Crystal  Space group  System  Theory  Remark  Result
RbMnP  P4/nmm  neutral V_P, 24-atom host supercell  HSE  doubtful: the result may owe much to the strain of another method's geometry  total magnetization of the cell 29.11 μB; largest local magnetic moment (spin contribution) 3.724 μB
La2CoPdC  P4/mmm  Zn substituting for Pd, 1 in 6  r2SCAN-L  -  DOS within ~0.4 eV of EF 0.569 states/eV per atom
SrPtAuAl5(100) surface  Imm2  10.3 Å thick layer  GGA-PBEsol  -  surface energy 1.26 J/m²
Ni6Ge2Si(10-10) surface  P-62m  16.7 Å thick layer  HSE  -  E_vac − EF 4.87 eV
ScHCl  R-3m  Lu_Sc, 1 out of 8  rVV10  -  energy of substitution 0.14 eV
zinc-blende ZnS  F-43m  Au_Zn, 3.7% Au substitution  TM  -  total magnetization of the cell 0.998 μB; largest local magnetic moment (spin contribution) 0.232 μB
Pd5Au2Ag  Pbam  neutral V_Pd (site 2 of 3), 32-atom supercell, elemental reference states  GGA-PBEsol  -  defect formation enthalpy ΔHf 1.32 eV
MnFeCo2  P4/mmm  Zn_Fe, 1 out of 8  r²SCAN  -  unit-cell parameter a 4.025 Å; lattice parameter c 2.843 Å; average distance from the dopant site to its 8 nearest neighbors 2.498 Å; relative change in mean atomic volume 0.263 %
Zr3ZnIn2(110) surface  P4/mmm  8.7 Å thick layer  HISS  -  E_vac − EF 4.00 eV
Nb3Mo5  Im-3m  Ti_Nb, 1 out of 12  GGA-PBEsol  -  DOS within ~0.4 eV of EF 0.583 states/eV per atom
Ta8Pt  I4/mmm  -  r²SCAN  -  mean atomic volume 17.6 Å³ per atom
D022 TiAl3  I4/mmm  -  PBEsol+DMFT  -  maximum PM-phase persistent d-shell moment 0.154 μB; maximum instantaneous local moment of a d shell 1.669 μB
L12 FePt3  Pm-3m  Sc substituting for Fe, 1 in 8  TM  not the ground state; doubtful: it includes the strain energy of another functional's geometry  energy of substitution -3.12 eV
Ga8Te2Se5S  P1  As_Te (site 2 of 2), 1 out of 4  HSE06+D3(BJ)  doubtful: it includes the strain energy of another functional's geometry  energy of substitution 1.01 eV
H3GaNF3  Aem2  -  SevenNet-l3i5 (machine-learned potential)  -  E_form -1.59 eV per atom
Ca5TaN4F2  Amm2  neutral V_Ca (5-fold site), 36-atom host supercell  r²SCAN  doubtful: a missing or small moment may come from starting with too little spin, or none  DOS within ~0.4 eV of EF 0.080 states/eV per atom